When CdPbGeO4 (Pmc21) is calculated with SCAN+rVV10, the heat of formation is -1.08 eV per atom.
We ran DFT-PBEsol on NaYSe2 (P-3m1) and found that its calculated direct band gap is 2.489 eV.
When tetragonal VTiN (No. 129) is calculated with WC, the density of states within about 0.2 eV of the Fermi energy is 0.477 states/eV per atom.
We ran DFT-r2SCAN on hexagonal Cu3Sc3SiGe2 (No. 189) and found that its a is 6.471 Å, its c lattice constant is 3.931 Å, its mass density is 5.811 g/cm3 and its mean nearest-neighbour distance is 2.586 Å.
When TiMo3S6Te2 (P3m1) is calculated with r2SCAN-L, the density of states within about 0.4 eV of the Fermi energy is 0.188 states/eV per atom.
We ran DFT-PBEsol on CsCaP (P4/nmm) (-0.5% biaxial strain in the (001) plane) and found that its ε(0) is 12.7.
We ran DFT-PBEsol on orthorhombic Sn2In2Cu (No. 42) and found that its V/N is 22.6 Å³/atom.
When trigonal ZnCdTe2 (No. 156) is calculated with rVV10, the heat of formation is -0.16 eV per atom.